[DFT-r2SCAN] Mn5Co24 (space group I-43m): ρ = 8.52 g/cm^3, signed distance to the hull of all other phases (positive above) = 17 meV per atom, cohesive energy (E_coh) = 4.53 eV atom⁻¹, DOS at the Fermi level = 0.78 per eV per atom
[DFT-r2SCAN] benitoite (BaTiSi3O9): ρ = 3.66 g/cm^3, signed distance to the hull of all other phases (positive above) = -21 meV per atom, cohesive energy (E_coh) = 6.51 eV atom⁻¹; vs experiment: density 3.6 g/cm³ (benitoite)